[optB88-vdW] CrV2CN2 (I4/mmm, No. 139), lattice parameters set to CrNb2CN2 values: calculated energy band gap = 0.00 eV